Relaxed structures from a DFT study of an ordered monolayer of the phosphonic acid C4H11O3P (R-PO(OH)2 → RPO3H* + ½ H2, R = butyl) on bare Al(111)

They can include metastable forms, forms that only their symmetry keeps from distorting, and reference structures, such as a clean host or a free molecule. Many lattices were held, and may come from another functional. Learned potentials proposed many of the starting structures, and made any amorphous part.

A slab (12 Al, 4 C, 10 H, 3 O and 1 P atoms), relaxed in rev-vdW-DF2 with the first 6 atoms held:
30
Lattice="-4.2304 -2.4424 0 0 -4.8848 0 0 0 36" pbc="T T F"
Al -2.82 -3.257 1
Al 0 -3.257 1
Al -1.41 -0.814 1
Al -1.41 -4.071 3.303
Al -2.82 -1.628 3.303
Al 0 -1.628 3.303
Al -2.786 -4.862 5.707
Al -1.447 -2.419 5.695
Al -0.002 -0.044 5.743
Al -0.003 -3.226 7.894
Al -1.424 -5.677 8.274
Al -2.794 -3.245 8.264
O -2.971 -3.337 10.175
O -1.296 -5.551 10.263
H -3.054 -5.793 10.801
P -4.18 -2.784 10.934
O -3.971 -6.086 11.08
C -4.207 -3.382 12.632
H -0.142 -2.026 12.583
H -2.049 -3.37 12.79
H -0.859 -5.373 13.123
C -2.919 -3.044 13.389
H -2.826 -1.946 13.483
H -2.915 -4.782 14.675
C -2.86 -3.682 14.778
H -0.692 -3.598 14.994
H -3.754 -3.387 15.357
C -1.598 -3.297 15.546
H -1.543 -2.206 15.693
H -1.562 -3.772 16.539

A slab (12 Al, 4 C, 10 H, 3 O and 1 P atoms), relaxed in rev-vdW-DF2 with the first 6 atoms held:
30
Lattice="-4.2304 -2.4424 0 0 -4.8848 0 0 0 36" pbc="T T F"
Al -2.82 -3.257 1
Al 0 -3.257 1
Al -1.41 -0.814 1
Al -1.41 -4.071 3.303
Al -2.82 -1.628 3.303
Al 0 -1.628 3.303
Al -2.819 -4.932 5.695
Al -0.039 -4.866 5.744
Al -1.372 -2.427 5.707
Al -2.795 -3.282 7.894
Al -4.208 -5.689 8.287
Al -1.4 -0.843 8.269
O -0.144 -3.367 10.207
O -1.228 -0.808 10.245
H -2.321 -2.243 10.769
P -0.272 -4.705 10.939
O -3.029 -2.882 11.074
C -0.815 -4.478 12.641
H -1.786 -3.961 12.592
H -1.646 -1.571 12.917
H -0.089 -3.792 13.116
C -0.941 -0.896 13.434
H -4.199 -3.866 13.458
H -2.386 -4.978 14.825
C -1.434 -5.541 14.863
H -2.364 -2.607 15.13
H -0.718 -4.891 15.397
C -1.638 -1.953 15.641
H -0.693 -2.515 15.728
H -2.011 -1.766 16.66

A slab (12 Al, 4 C, 10 H, 3 O and 1 P atoms), relaxed in rev-vdW-DF2 with the first 6 atoms held:
30
Lattice="-4.2304 -2.4424 0 0 -4.8848 0 0 0 36" pbc="T T F"
Al -2.82 -3.257 1
Al 0 -3.257 1
Al -1.41 -0.814 1
Al -1.41 -4.071 3.303
Al -2.82 -1.628 3.303
Al 0 -1.628 3.303
Al -2.782 -4.872 5.716
Al -4.227 -2.491 5.706
Al -1.451 -2.427 5.732
Al -0.001 -3.258 7.892
Al -1.402 -5.692 8.256
Al -2.819 -3.285 8.299
O -1.581 -5.707 10.214
O -2.64 -3.161 10.228
H -0.476 -4.3 10.776
P -2.518 -1.81 10.937
O -4 -6.107 11.094
H -0.848 -2.296 12.489
C -1.884 -1.946 12.615
H -1.834 -5.795 12.996
H -3.049 -3.734 13.062
H -0.359 -4.304 13.555
C -2.67 -2.838 13.589
C -3.819 -7.007 14.297
H -1.973 -3.21 14.36
H -3.446 -6.046 14.702
H -0.556 -1.482 15.066
C -0.189 -0.509 15.43
H -1.034 -4.876 15.912
H -3.666 -3.154 16.21

A slab (28 Al, 8 C, 20 H, 6 O and 2 P atoms), relaxed in rev-vdW-DF2 with the first 14 atoms held:
64
Lattice="-9.8709 -2.4424 0 0 -4.8848 0 0 0 36" pbc="T T F"
Al -7.051 -5.699 1
Al -4.23 -5.699 1
Al -8.461 -3.257 1
Al -5.641 -3.257 1
Al -2.82 -3.257 1
Al 0 -3.257 1
Al -1.41 -0.814 1
Al -8.461 -6.513 3.303
Al -7.051 -4.071 3.303
Al -4.23 -4.071 3.303
Al -1.41 -4.071 3.303
Al -5.641 -1.628 3.303
Al -2.82 -1.628 3.303
Al 0 -1.628 3.303
Al -8.439 -4.914 5.572
Al -4.235 -2.483 5.647
Al -7.008 -2.416 5.607
Al -1.462 -2.42 5.602
Al -0.036 -0.024 5.578
Al -5.662 -4.867 5.671
Al -2.813 -4.866 5.672
Al -8.432 -3.275 7.794
Al -0.032 -3.273 7.805
Al -4.253 -5.778 7.913
Al -1.343 -0.866 8.17
Al -7.146 -5.732 8.299
Al -5.649 -3.29 8.268
Al -2.832 -3.305 8.287
O -1.165 -0.657 10.053
O -5.702 -3.51 10.163
O -7.332 -5.51 10.263
O -2.75 -3.512 10.252
P -2.122 -4.744 10.942
H -7.784 -2.313 10.936
P -6.764 -4.256 10.977
H -3.168 -1.776 11.02
O -7.928 -3.218 11.336
O -3.24 -0.886 11.466
H -0.482 -3.474 12.015
H -5.403 -5.612 12.325
C -1.274 -4.143 12.406
C -6.1 -4.79 12.556
H -4.64 -3.199 12.658
H -0.084 -1.04 12.675
H -1.981 -3.503 12.964
H -6.937 -5.212 13.143
C -5.377 -3.681 13.327
C -0.679 -0.351 13.297
H -6.097 -2.894 13.616
H -1.495 -0.942 13.753
H -8.876 -6.473 13.915
H -3.948 -4.998 14.261
C -9.657 -7.094 14.392
C -4.663 -4.214 14.57
H -8.375 -3.949 14.641
H -3.191 -2.61 14.713
H -0.379 -3.966 15.026
H -5.399 -4.711 15.229
C -9 -3.282 15.257
C -3.936 -3.119 15.348
H -4.639 -2.349 15.704
H -9.756 -3.908 15.759
H -8.359 -2.841 16.036
H -3.408 -3.525 16.225

A slab (28 Al, 8 C, 20 H, 6 O and 2 P atoms), relaxed in rev-vdW-DF2 with the first 14 atoms held:
64
Lattice="-9.8709 -2.4424 0 0 -4.8848 0 0 0 36" pbc="T T F"
Al -7.051 -5.699 1
Al -4.23 -5.699 1
Al -8.461 -3.257 1
Al -5.641 -3.257 1
Al -2.82 -3.257 1
Al 0 -3.257 1
Al -1.41 -0.814 1
Al -8.461 -6.513 3.303
Al -7.051 -4.071 3.303
Al -4.23 -4.071 3.303
Al -1.41 -4.071 3.303
Al -5.641 -1.628 3.303
Al -2.82 -1.628 3.303
Al 0 -1.628 3.303
Al -5.701 -4.909 5.583
Al -2.793 -4.883 5.57
Al -4.233 -2.454 5.567
Al -7.108 -2.42 5.638
Al -8.473 -4.869 5.723
Al -0.001 -4.872 5.687
Al -1.355 -2.411 5.658
Al -4.25 -5.742 7.796
Al -5.655 -3.301 7.851
Al -2.862 -3.273 7.867
Al -1.522 -0.795 8.135
Al -9.837 -5.772 8.167
Al -8.389 -3.265 8.294
Al -6.941 -5.74 8.393
O -0.128 -3.131 10.039
O -1.415 -0.929 9.997
H -4.555 -2.704 10.058
O -6.58 -5.697 10.262
O -8.738 -3.397 10.261
P -0.216 -1.694 10.598
O -4.651 -2.406 11.018
H -7.723 -2.968 11.292
P -5.976 -1.62 11.402
O -7.023 -2.631 11.989
H -4.754 -4.709 12.244
C -0.481 -1.8 12.375
H -9.07 -5.978 12.518
H -1.482 -2.266 12.463
C -5.407 -5.455 12.733
H -0.565 -0.774 12.777
C -9.296 -5.074 13.109
H -6.277 -4.901 13.121
H -8.357 -4.497 13.166
H -3.842 -1.906 13.414
C -4.654 -1.299 13.852
H -3.411 -4.484 14.321
H -5.332 -2.004 14.367
C -9.722 -5.49 14.518
H -0.79 -3.631 14.454
H -8.377 -2.32 14.629
C -4.06 -5.198 14.862
H -0.088 -2.149 15.118
C -8.647 -6.317 15.225
H -4.873 -4.596 15.308
H -7.726 -5.726 15.369
H -2.435 -1.599 15.538
C -3.261 -1.006 15.964
H -8.983 -6.658 16.217
H -3.898 -1.694 16.545
H -2.826 -5.163 16.666

A slab (28 Al, 8 C, 20 H, 6 O and 2 P atoms), relaxed in rev-vdW-DF2 with the first 14 atoms held:
64
Lattice="-9.8709 -2.4424 0 0 -4.8848 0 0 0 36" pbc="T T F"
Al -7.051 -5.699 1
Al -4.23 -5.699 1
Al -8.461 -3.257 1
Al -5.641 -3.257 1
Al -2.82 -3.257 1
Al 0 -3.257 1
Al -1.41 -0.814 1
Al -8.461 -6.513 3.303
Al -7.051 -4.071 3.303
Al -4.23 -4.071 3.303
Al -1.41 -4.071 3.303
Al -5.641 -1.628 3.303
Al -2.82 -1.628 3.303
Al 0 -1.628 3.303
Al -8.499 -4.855 5.621
Al -5.623 -4.912 5.593
Al -2.839 -4.904 5.618
Al -7.085 -2.467 5.593
Al -1.402 -2.461 5.626
Al -4.228 -2.416 5.623
Al -9.852 -7.298 5.678
Al -7.044 -5.712 7.837
Al -5.621 -3.3 7.873
Al -1.465 -0.856 7.91
Al -2.871 -3.307 7.975
Al -0.036 -3.232 8.187
Al -8.394 -3.282 8.302
Al -4.279 -5.762 8.493
O -9.782 -5.782 10.018
O -8.383 -3.037 10.142
O -4.507 -5.782 10.364
P -9.312 -6.953 10.905
H -4.977 -2.628 10.935
O -2.806 -4.014 11.181
H -1.585 -4.78 11.334
O -5.294 -3.507 11.284
P -4.167 -4.638 11.379
O -0.677 -0.418 11.445
H -7.566 -5.719 11.948
C -8.453 -6.264 12.323
H -9.146 -5.502 12.729
H -2.942 -2.097 12.678
H -5.287 -5.983 13.009
C -4.37 -5.368 13.017
H -7.273 -3.06 13.014
C -8.089 -2.418 13.392
C -3.149 -1.316 13.432
H -2.255 -0.67 13.444
H -8.956 -3.082 13.568
H -4.537 -4.538 13.726
H -1.848 -3.537 14.466
H -6.861 -5.942 14.552
C -7.685 -6.658 14.721
H -4.204 -2.617 14.807
C -3.314 -1.959 14.809
H -8.532 -6.057 15.101
C -2.074 -2.758 15.213
H -1.191 -2.1 15.279
H -6.422 -3.412 15.41
H -3.519 -1.176 15.562
C -7.269 -2.803 15.77
H -8.096 -3.495 15.997
H -2.204 -3.248 16.191
H -6.96 -2.323 16.711

A slab (28 Al, 8 C, 20 H, 6 O and 2 P atoms), relaxed in rev-vdW-DF2 with the first 14 atoms held:
64
Lattice="-9.8709 -2.4424 0 0 -4.8848 0 0 0 36" pbc="T T F"
Al -7.051 -5.699 1
Al -4.23 -5.699 1
Al -8.461 -3.257 1
Al -5.641 -3.257 1
Al -2.82 -3.257 1
Al 0 -3.257 1
Al -1.41 -0.814 1
Al -8.461 -6.513 3.303
Al -7.051 -4.071 3.303
Al -4.23 -4.071 3.303
Al -1.41 -4.071 3.303
Al -5.641 -1.628 3.303
Al -2.82 -1.628 3.303
Al 0 -1.628 3.303
Al -8.465 -4.855 5.592
Al -5.611 -4.874 5.622
Al -2.859 -4.868 5.614
Al -9.846 -2.457 5.605
Al -7.042 -2.471 5.607
Al -1.455 -2.466 5.59
Al -4.24 -2.43 5.761
Al -1.428 -0.847 7.848
Al -7.094 -5.703 7.859
Al -0.008 -3.262 7.865
Al -5.71 -3.319 8.137
Al -4.239 -5.691 8.188
Al -8.511 -3.262 8.175
Al -2.727 -3.322 8.255
O -4.31 -5.932 10.093
O -5.504 -3.274 10.129
O -2.934 -3.198 10.145
O -8.673 -3.066 10.076
P -4.224 -2.494 10.621
H -6.332 -4.282 10.898
O -7.152 -4.663 11.442
P -8.288 -3.552 11.447
H -0.074 -2.742 11.733
H -7.514 -6.395 11.845
H -0.63 -1.137 12.211
C -9.66 -4.29 12.322
O -7.78 -2.337 12.34
C -4.257 -2.441 12.42
H -4.925 -4.482 12.714
H -5.192 -1.923 12.697
H -3.425 -1.781 12.722
H -3.187 -4.253 12.92
C -4.171 -3.794 13.128
C -9.399 -4.632 13.794
H -0.907 -3.85 13.82
H -8.492 -5.255 13.885
H -1.621 -2.309 14.307
H -9.204 -3.703 14.36
C -0.714 -2.933 14.41
C -4.39 -3.656 14.637
H -5.392 -3.22 14.81
H -5.023 -5.703 15.033
H -3.667 -2.932 15.051
H -3.278 -5.432 15.237
C -4.273 -4.979 15.387
C -0.496 -3.294 15.877
H -9.487 -6.39 15.997
H -1.366 -3.821 16.298
H -4.42 -4.845 16.47
H -0.324 -2.391 16.487

A slab (16 Al, 4 C, 10 H, 3 O and 1 P atoms), relaxed in rev-vdW-DF2 with the first 8 atoms held:
34
Lattice="-5.6405 0 0 0 -4.8848 0 0 0 36" pbc="T T F"
Al -2.82 -3.257 1
Al 0 -3.257 1
Al -4.23 -0.814 1
Al -1.41 -0.814 1
Al -4.23 -4.071 3.303
Al -1.41 -4.071 3.303
Al -2.82 -1.628 3.303
Al 0 -1.628 3.303
Al -1.426 -2.455 5.635
Al -5.624 -0.02 5.643
Al -2.856 -4.846 5.666
Al -4.189 -2.401 5.707
Al -5.626 -3.306 7.874
Al -1.459 -0.838 7.884
Al -2.771 -3.295 8.257
Al -4.293 -0.831 8.28
O -2.761 -3.069 10.158
O -4.361 -1.044 10.251
H -4.894 -4.257 10.891
P -3.847 -2.329 10.948
O -5.066 -3.327 11.212
H -2.277 -0.04 11.96
H -1.188 -1.406 12.2
C -3.265 -1.879 12.586
C -2.08 -0.905 12.619
H -3.024 -2.819 13.113
H -4.142 -1.448 13.106
H -0.792 -3.455 13.514
H -5.338 -4.798 13.838
C -1.809 -0.428 14.051
C -0.642 -4.333 14.16
H -2.727 -4.839 14.448
H -1.622 -1.305 14.698
H -0.507 -3.986 15.197

A slab (16 Al, 4 C, 10 H, 3 O and 1 P atoms), relaxed in rev-vdW-DF2 with the first 8 atoms held:
34
Lattice="2.8203 4.8848 0 -2.8203 4.8848 0 0 0 36" pbc="T T F"
Al 0 1.628 1
Al -1.41 4.071 1
Al 1.41 4.071 1
Al 0 6.513 1
Al 0 3.257 3.303
Al -1.41 5.699 3.303
Al 1.41 5.699 3.303
Al 0 8.141 3.303
Al 2.808 4.883 5.648
Al 0.019 4.896 5.675
Al -1.377 7.348 5.715
Al 1.405 7.319 5.65
Al -0.041 1.6 7.918
Al -1.446 4.052 7.926
Al 1.375 4.08 8.395
Al -0.003 6.481 8.351
O -0.087 6.602 10.235
O 1.423 3.914 10.286
H -0.032 1.481 10.808
P -1.003 7.525 11.053
O 0.514 1.842 11.551
H 0.595 8.69 12.29
H 1.053 6.204 12.644
C -0.192 7.97 12.587
H 1.902 3.638 13.207
C 0.425 6.785 13.341
H -0.374 6.105 13.692
H -0.836 3.135 14.18
H -0.05 0.78 14.431
C 1.277 7.242 14.528
C 2.061 6.091 15.159
H 0.631 7.726 15.284
H 1.386 5.281 15.487
H -0.184 1.537 16.038

A slab (16 Al, 4 C, 10 H, 3 O and 1 P atoms), relaxed in rev-vdW-DF2 with the first 8 atoms held:
34
Lattice="-5.6405 0 0 0 -4.8848 0 0 0 36" pbc="T T F"
Al -2.82 -3.257 1
Al 0 -3.257 1
Al -4.23 -0.814 1
Al -1.41 -0.814 1
Al -4.23 -4.071 3.303
Al -1.41 -4.071 3.303
Al -2.82 -1.628 3.303
Al 0 -1.628 3.303
Al -1.395 -2.461 5.646
Al -2.836 -0.014 5.639
Al -5.602 -4.841 5.716
Al -4.269 -2.405 5.658
Al -2.875 -3.276 7.875
Al -1.396 -0.865 7.888
Al -4.195 -0.853 8.225
Al -0.082 -3.272 8.321
O -4.109 -0.615 10.114
O -0.115 -3.511 10.267
P -5.091 -4.712 10.988
H -0.507 -1.739 11.064
O -0.55 -0.86 11.53
H -3.618 -3.248 12.056
C -4.268 -4.057 12.441
H -2.771 -0.727 12.529
H -5.037 -3.576 13.074
C -3.443 -0.197 13.226
H -4.112 -0.953 13.676
H -2.004 -3.605 13.858
C -2.604 -4.414 14.317
H -0.984 -0.982 14.32
H -3.273 -3.921 15.047
C -1.677 -0.51 15.036
H -2.25 -1.313 15.527
H -1.078 -0.005 15.81
